We ran PBEsol on a (001) film of YAgS2 (about 12 Å thick (on the ordered crystal's own axes), with Te for the outermost S) and found that its mean distance to the nearest neighbour is 2.644 Å, its height between the outermost atoms is 11.49 Å and its distance from a replaced site to the nearest atom of the rest of the film is 2.783 Å.
We ran mTASK on NbMo₁₁Al₄ (space group Amm2, no. 38) and found that its density of states within about 0.4 eV of the Fermi level is 0.359 states/eV per atom.
We ran r²SCAN on Zr₃N (space group R3̄c, no. 167) and found that its energy of formation is -1.03 eV per atom.
We ran HSE06 on Ta₃MnRu₂ (space group P4/mmm, no. 123) and found that its density of states within about 0.4 eV of the Fermi level is 0.566 states/eV per atom.